Simulation summary

* ZnWO4 (space group P2/c), (001) surface, 10.0 Å film: DFT (PBE) electron affinity 4.5 eV
* L10 MnGa (space group P4/mmm), (110) surface, 3.8 Å film: DFT (PBE) surface energy 1.4 J/m²
* Ga4AlAs4Sb (space group P1): PBE+D3(BJ) theoretical widest gap near the Fermi level 0.353 eV, theoretical gap between filled and empty levels 0.353 eV
* silver indium telluride (space group R-3m), zinc dopant on an indium site (Zn_In), 1/7 substitution: DFT (r2SCAN) substitution energy 0.7 eV
* AuCu3-type ScPd3, neutral palladium on the scandium site (Pd_Sc), 32-atom host supercell: DFT (PBE) (remark: doubtful) density of states within about 0.4 eV of the Fermi level 0.690 states/eV per atom
* MgCdI4 (space group P2_1/m): PET-MAD-S 1.6+D3(BJ) (machine-learned potential) bulk modulus 12 GPa
* germanium (110) surface (space group Ia-3), d_slab = 4.9 Å, hydrogen termination: DFT (PBEsol) ionization potential 4.8 eV
* Au2CuSn3 (space group R-3c): r2SCAN+SOC (remark: doubtful: it includes the strain energy of another functional's geometry) formation energy -0.1 eV per atom
* A15 vanadium-gallium: BLYP (remark: doubtful: it includes the strain energy of another functional's geometry) formation energy -0.1 eV per atom
* Al7P2As5 (space group R3m), Ge substituting for As (site 4 of 5), 1 in 15: DFT (r2SCAN) substitution energy 2.2 eV
* ScGaAlInO6 (space group R3): SevenNet-l3i5 (machine-learned potential) volume 11 Å³ per atom
* Ca4Se3S (space group Pm-3m): DFT (LDA) (remark: doubtful: it includes the strain energy of another functional's geometry) energy of mixing from CaS and CaSe in the Fm-3m structure 11.87 meV/atom